{"formula": "C3Pb2Si3Sn2", "sg": "R3m", "xc": "rev-vdW-DF2", "lattice parameter a [angstrom]": 3.246, "c-axis lattice parameter [angstrom]": 60.03, "ρ [g/cc]": 7.020, "average nearest-neighbor distance [angstrom]": 2.273}
{"formula": "O4TiZr", "sg": "P21", "case": "uniaxial strain ε = -1.5% along [010]", "xc": "LDA", "lattice parameter a [angstrom]": 4.943, "b-axis length [angstrom]": 4.955, "c-axis lattice parameter [angstrom]": 5.104, "ρ [g/cc]": 5.469, "average nearest-neighbor distance [angstrom]": 1.969, "shortest Zr–X distance (X in the first shell) [angstrom]": 2.022, "experiment": "unstrained O4TiZr (orthorhombic, Pbcn): density 5.06 g/cm³"}